Calculated properties

Compound & Space group & Method & Compression modulus [GPa] \\
\hline
nickel gallium oxide (Ni$_2$GaO$_4$) & Pmma & r²SCAN & 208 \\
cesium nickel hafnium telluride (Cs$_2$Ni$_3$HfTe$_6$) & R-3m & r²SCAN & 19 \\
InSb$_2$O$_6$ & P-31m & r2SCAN+rVV10 & 145 \\
BaTa$_2$O$_6$ (barium metatantalate) & Fm-3m & r²SCAN & 216 \\
La-Mg-Bi compound La$_3$MgBi$_5$ & P6$_3$/mcm & r²SCAN & 54 \\
actinium indium germanide (Ac$_2$InGe$_2$) & P4/mbm & GGA-PBEsol & 57 \\
BiTiSbO$_6$ & P312 & r2SCAN+rVV10 & 153 \\
Ho$_3$AsSeS & C2/m & r2SCAN+rVV10 & 94 \\
CuCo2AuO4 & P-6m2 & r2SCAN+U & 208 \\
Lu3As2Se & I4/mmm & r2SCAN+rVV10 & 92 \\
Sc4SbSeBr4 & P-3m1 & r²SCAN & 21 \\
Heusler ScPd$_2$Al & Fm-3m & r²SCAN & 143 \\
Mg$_2$SnGeP$_4$ & I-4 & r²SCAN & 67 \\
CdSn2I6 & R-3 & r2SCAN+rVV10 & 16 \\
CuAu-ordered InAlAs$_2$ & - & r2SCAN+rVV10 & 69 \\
hafnium titanium tantalum nitride (HfTi$_2$TaN$_4$) & P-6m2 & r²SCAN & 300 \\
yttrium thorium boride (YThB$_5$) & Pnma & r²SCAN & 140 \\
magnesium molybdenum oxide (MgMo$_6$O$_{12}$) & R-3 & r²SCAN & 120 \\
ScIn2S4 & Imma & r2SCAN+rVV10 & 66 \\
copper tungsten molybdenum oxide (CuWMoO$_7$) & P-1 & r²SCAN & 61 \\
ErScZr2Ru4 & P4mm & r²SCAN & 167 \\
Os-Ir-Al compound OsIr$_7$Al$_8$ & Pm-3m & GGA-PBEsol & 250 \\
copper mercury gallium telluride (CuHg$_2$GaTe$_4$) & I-4 & r2SCAN+rVV10 & 50 \\
GaAl3N4 & Pm & r²SCAN & 207 \\